ordered Rb$_{0.5}$Li$_{0.5}$BeCl$_3$ (space group R$\bar{3}$, #148) by r²SCAN+rVV10 shifted to the HSE06 gap -> onset of direct absorption at 1 per μm 7.28 eV, theoretical onset above band gap 0.12 eV, onset of direct absorption at 10 per μm 7.72 eV, direct absorption at 589 nm 0.00 per μm, efficiency of an ideal solar cell 0.5 μm thick by direct absorption 0.0 %
Y-Zr-Cu compound YZrCu$_4$ (space group Pmmm, #47) by r²SCAN -> permittivity at 633 nm (ε1) -15, permittivity at 633 nm (ε2) 12
Sr$_3$Pb$_3$SnS$_8$ (strontium lead tin sulfide) (space group R$\bar{3}$m, #166) by r²SCAN+rVV10 -> electron mass (in the ab plane) 0.43 m_e, electron mass (along c) 0.68 m_e
GaSi$_3$C$_3$N (space group Pm, #6) by r²SCAN -> bulk over shear modulus 1.25, longitudinal sound speed 10.6 km/s, transverse sound speed 6.62 km/s, mean sound speed 7.30 km/s, Debye temperature 991 K, minimum lattice thermal conductivity 2.8 W/(m K)